PBEsol ΔSCF on r²SCAN geometries predicts that a Hf_i center in monoclinic HfO2 (P2_1/c) (charge 0, atom: Hf with 6 O at 2.11 to 2.73 Å and 3 Hf at 2.58 to 2.85 Å, part of the defect) (remark: such values missed their lab check, which had only other elements; the frozen core may make Hf's shifts 10 to 20% too large) has a Hf 4f core-level shift (CLS) referenced to the ideal bulk crystal of -2.73 eV.

HSE06 ΔSCF gives a Hf atom (bonded to 7 O at 1.92 to 2.77 Å; 3.2 Å from the defect's centre; 0.6 Å into the monoclinic HfO2 from the interface) at interstitial H (charge -1; 1.2 Å into the monoclinic HfO2 from the interface) in a stack of amorphous SiO2 with a monoclinic HfO2(001) overlayer (remark: atoms' shifts narrowly missed their lab check; one small model of the interface; the frozen core made Hf's shifts 21% too large in test molecules) a Hf 4f core-level shift relative to the mean binding energy inside the defect-free monoclinic HfO2 of -0.21 eV.